Simulation summary

[r2SCAN+U+rVV10] MnMoSeO6 (P21212, orthorhombic), (001) face: ionization potential = 7.9 eV
[r²SCAN] SrCaMgWO6 (Pc, monoclinic), (010) face: ionization potential = 6.5 eV
[r²SCAN] CsYCdSe3 (Cmcm, orthorhombic), (010) face: ionization potential = 3.2 eV
[r2SCAN+rVV10] 3R-silver indium oxide, (01-12) face: ionization potential = 5.5 eV
[r²SCAN] Sr2Ga2O5 (Pbca, orthorhombic), (100) face: ionization potential = 4.9 eV
[r²SCAN] Ge7Si (P-43m), (100) surface: ionization potential = 5.0 eV
[r2SCAN+rVV10] beta-magnesium arsenide (P-3m1, trigonal), (10-11) face: ionization potential = 4.0 eV
[r²SCAN] Ca2Ga2O5 (Ima2), (010) surface: ionization potential = 6.2 eV